First-principles data

Pr2(HPO3)3·H2O [#14], substitutional Mg impurity at the Pr site, 4e site (0.32, 0.08, 0.27) / HSE (remark: further charges may be stable; 4f levels left out) / transition level above valence band (0/-1) 0.91 eV / transition level below conduction band (0/-1) 6.51 eV
NbCu3Se2S2 [#35], substitutional N impurity at the Se site / r2SCAN with HSE06 band edges (remark: further charges may be stable) / transition level above valence band (0/-1) 0.32 eV / transition level below conduction band (0/-1) 2.00 eV
C [Fd-3m], Ge on C's site next to interstitial C / HSE / transition level above valence band (+1/0) 0.95 eV / transition level below conduction band (+1/0) 4.35 eV / transition level above valence band (0/-1) 3.05 eV / transition level below conduction band (0/-1) 2.25 eV
CaFe2O4-type In2SrO4, substitutional Mg impurity at the In site, Wyckoff site 4c, atomic coordinates 0.07, 0.25, 0.39 / HSE / transition level above valence band (+3/+1) 0.32 eV / transition level below conduction band (+3/+1) 3.17 eV / transition level above valence band (+1/-1) 0.86 eV / transition level below conduction band (+1/-1) 2.62 eV
cubic Sc2O3, N-N pair (N_O–N_O) / PBE0 / transition level above valence band (+3/+2) 2.15 eV / transition level above valence band (+2/+1) 3.15 eV / transition level above valence band (+1/-2) 3.55 eV
rhombohedral YOF [#166], substitutional Mg impurity at the Y site / r2SCAN with HSE06 band edges / transition level above valence band (+2/+1) 0.75 eV / transition level below conduction band (+2/+1) 5.89 eV / transition level above valence band (+1/-1) 1.55 eV / transition level below conduction band (+1/-1) 5.10 eV
monoclinic ZrO2, Ti-vacancy pair (Ti_Zr–V_Zr) / r²SCAN (remark: the host may rearrange around Ti_Zr–v_Zr(0); the host may rearrange around Ti_Zr–v_Zr(-2); Ti_Zr–v_Zr can rearrange into a lower defect) / transition level above valence band (0/-2) 1.21 eV
ordered Mg0.25Hg0.75Se [#215], substitutional Ni impurity at the Mg site / r2SCAN+rVV10 with HSE06 band edges / transition level above valence band (+1/0) 0.23 eV / transition level below conduction band (+1/0) 0.54 eV
LiNbO3-type SnMgO3, interstitial Mg / HSE (remark: further charges may be stable) / transition level above valence band (+2/+1) 3.98 eV / transition level below conduction band (+2/+1) 0.16 eV / transition level above valence band (+1/0) 4.10 eV / transition level below conduction band (+1/0) 0.04 eV
lithium scandium oxide (LiScO2) [#141], H at an interstitial site / DD-RSH-CAM / transition level above valence band (+1/-1) 5.45 eV / transition level below conduction band (+1/-1) 2.00 eV
bromellite (BeO), substitutional F impurity at the O site / r²SCAN (remark: some electrons of F_O(-3) may be the host's own) / transition level above valence band (-1/-3) 8.18 eV
cadmium beryllium telluride (Cd3BeTe4) [#215], interstitial Te / r2SCAN+rVV10 with HSE06 band edges / transition level above valence band (+1/0) 0.35 eV / transition level below conduction band (+1/0) 1.75 eV / transition level above valence band (0/-2) 1.58 eV / transition level below conduction band (0/-2) 0.51 eV